DFT results

Formula	Space group	Case	Functional	Remark	Result
NaDySe2	R-3m	interstitial Na	DD-RSH-CAM	4f levels left out	(0/+1) defect level above the top of the valence band 3.06 eV; (0/+1) defect level below the bottom of the conduction band 0.04 eV
zircon-type O₄SiZr	-	Si interstitial	DD-RSH-CAM	further charges may be stable	(-4/-2) defect level above the top of the valence band 7.07 eV; (-4/-2) defect level below the bottom of the conduction band 0.95 eV
B₂F₂O₃Sn	P31m, No. 157	F interstitial	r2SCAN+rVV10 with HSE06 band edges	-	(-1/+1) defect level above the top of the valence band 2.00 eV; (-1/+1) defect level below the bottom of the conduction band 3.80 eV
Al3O3N	R-3m	interstitial N	HSE06	further charges may be stable	(+2/+3) defect level above the top of the valence band 0.20 eV; (+2/+3) defect level below the bottom of the conduction band 5.65 eV; (+1/+2) defect level above the top of the valence band 1.00 eV; (+1/+2) defect level below the bottom of the conduction band 4.86 eV; (0/+1) defect level above the top of the valence band 2.46 eV; (0/+1) defect level below the bottom of the conduction band 3.39 eV
Zn4SeS3	P-43m	S vacancy	HSE06	-	(0/+2) defect level above the top of the valence band 1.62 eV; (0/+2) defect level below the bottom of the conduction band 1.44 eV; (-1/0) defect level above the top of the valence band 2.61 eV; (-1/0) defect level below the bottom of the conduction band 0.45 eV; (-2/-1) defect level above the top of the valence band 2.71 eV; (-2/-1) defect level below the bottom of the conduction band 0.35 eV
m-O₂Zr	-	Zr-site Ti paired with an O interstitial	PBE0	the host may rearrange around Ti_Zr–O_i(-3)	(-3/-2) defect level above the top of the valence band 4.38 eV
wurtzite SeZn	P6₃mc, No. 186	Zn interstitial	DD-RSH-CAM	further charges may be stable	(+1/+2) defect level above the top of the valence band 1.84 eV; (+1/+2) defect level below the bottom of the conduction band 1.27 eV; (0/+1) defect level above the top of the valence band 2.27 eV; (0/+1) defect level below the bottom of the conduction band 0.84 eV
o-HfO₂	Pca2₁, No. 29	Hf-site Mg paired with Hf-site Sr	PBE0	the host may rearrange around Mg_Hf–Sr_Hf(0); the host may rearrange around Mg_Hf–Sr_Hf(-2)	(-2/0) defect level above the top of the valence band 1.84 eV
Ca₃P₁₄Si₈	P2₁/c, No. 14	P-site Ge, Wyckoff 4e, x = 0.42, y = 0.68, z = 0.72	HSE06	-	(-1/0) defect level above the top of the valence band 0.05 eV; (-1/0) defect level below the bottom of the conduction band 1.48 eV
C₄H₄BrN₂NaO₃	C2/c, No. 15	O-site F, 8f site at (0.15, 0.36, 0.86)	DD-RSH-CAM	-	(0/+1) defect level above the top of the valence band 3.02 eV; (0/+1) defect level below the bottom of the conduction band 3.75 eV; (-1/0) defect level above the top of the valence band 3.30 eV; (-1/0) defect level below the bottom of the conduction band 3.48 eV
Cu₃Sb₄Y₃	I4̄3d, No. 220	Cu-site Mg	HSE06	-	(0/+1) defect level above the top of the valence band 0.63 eV; (0/+1) defect level below the bottom of the conduction band 0.00 eV
ordered W₀.₅Mo₀.₅SeS	P6̄m2, No. 187	W-site Nb	HSE06	-	(-1/0) defect level above the top of the valence band 0.09 eV; (-1/0) defect level below the bottom of the conduction band 1.17 eV